DFT results

Crystal, System, Functional, Remark, Ground-state Bader charge of O [e], "QTAIM charge of O in the presence of the core hole, including the hole's charge [e]", "ΔN_Bader of the adsorbate (core-hole state minus ground state, overestimates charge transfer)"
amine-functionalized monoclinic HfO2(001) bearing 3.8 bridging NH2 and 3.8 bridging OH groups per square nanometer, "O atom (bonded to C, and to Hf of the surface; accepting an H bond from N) of intact adsorbed CO2, coverage 0.95 per nm²", r2SCAN on r2SCAN+rVV10 geometries, "the surface is metastable, as it has a lower form; at best metastable, as a reacted form is lower", -1.24, -0.71, 0.33